Simulation summary

Formula, Symmetry, Case, Functional, Remark, Result, observed
NaRaIrH6, F-43m, -, r2SCAN, -, average volume per atom 14.1 Å³ per atom, -
CuGeP2, I-42d, -, r2SCAN+D3(BJ), -, formation energy -0.07 eV/atom, -
Li2AlGaSe4, Pc, -, MS1, doubtful: it includes the strain energy of another functional's geometry, formation energy -1.09 eV/atom, -
TaWCN, P-6m2, "neutral V_N, 32-atom cell", r2SCAN, -, mean outward relaxation of the nearest neighbours around the defect 0.004 Å; maximum atomic displacement in the host lattice 0.044 Å, -
L12 triiron aluminide, -, "Pd_Fe, 16.7% Pd", r2SCAN, -, ⟨d⟩ from the doped site to its 12 NNs 2.619 Å; change in cell volume per atom 4.848 %, -
(11-20) Ni2CuAl2 surface, P3m1, 7.9 Å film, vdW-DF2, doubtful: it includes the strain energy of another functional's geometry, surface energy 1.30 J/m^2, -
Bi2Sb4SeTe8, Cm, "sheet, 1 layer", r2SCAN+D3(BJ), -, hole conductivity effective mass (directional harmonic mean) 0.582 m₀, -
Sr4SnO6, R-3c, "neutral V_Sr (6-fold site), 44-atom cell", r2SCAN+rVV10, -, cell spin magnetic moment 2 μB; highest spin magnetic moment among all atomic sites 0.142 μB, -
La5B2N4O2, P-1, -, r2SCAN+D3(BJ), -, "near-Fermi-level density of states (DOS, window half-width ≈ 0.4 eV) 0.241 states/eV per atom", -
(110) InAlP2 surface, I-42d, 4.0 Å film, N12, -, surface energy 0.61 J/m^2, -
Sc2NbPt9, P4/mmm, -, r2SCAN, -, "near-Fermi-level density of states (DOS, window half-width ≈ 0.4 eV) 0.384 states/eV per atom", -
Ni5Al, P-62m, "(10-10) surface, 14.9 Å film", r2SCAN+rVV10, -, work function 4.38 eV, -
NbWSi3C5, P3m1, -, r2SCAN, -, cell length a 3.142 Å; unit-cell parameter c 13.54 Å, -
Ti2GeO6, C2/c, "(110) surface, 7.7 Å film", PBEsol, -, surface energy 0.22 J/m^2, -
CsRbHgF6, P3m1, "neutral H interstitial, 27-atom cell, from the pure elements", PET-MAD-S 1.6 (machine-learned potential), -, ΔEf -3.09 eV, -
Ag2InBS4, I-4, -, MS0, doubtful: it includes the strain energy of another functional's geometry, formation energy -0.36 eV/atom, -
Y3PtIn3Sn2, P-62m, -, r2SCAN, -, cell length a 7.593 Å; unit-cell parameter c 4.396 Å; mass per unit volume 7.897 g/cm3; mean nearest-neighbor separation 2.911 Å; shortest interatomic distance 2.836 Å, -
Lu3InS6, R-3, -, MACE-MPA-0 (machine-learned potential), -, formation energy -1.64 eV/atom, -
(11-20) YFeGe2 surface, R-3m, 4.0 Å film, PBEsol, not the ground state, "near-Fermi-level density of states (DOS, window half-width ≈ 0.2 eV) 1.049 states/eV per atom; spin polarization P close to the Fermi level -49.20 %; highest spin magnetic moment among all atomic sites 2.322 μB", -
ScZn3InO6, R3m, "Cd_In, 1 in 4", BEEF-vdW, -, theoretical largest energy gap near the Fermi level 1.504 eV; theoretical electronic gap between occupied and empty levels 0.000 eV, -
SnSi3O8, P3, -, PBEsol, doubtful, hole conductivity effective mass (directional harmonic mean) 2.348 m₀, -
(001) TiCo surface, Cmcm, 7.9 Å film, HSE12, -, theoretical E_gap 0.00 eV, "bulk TiCo (Pm-3m): band gap 0 eV (a metal, no gap)"
Zr3VCo2, Fmm2, -, PET-OMat-S (machine-learned potential), -, formation energy -0.14 eV/atom, -
Ta6C3N, R3, -, r2SCAN, -, "near-Fermi-level density of states (DOS, window half-width ≈ 0.4 eV) 0.371 states/eV per atom", -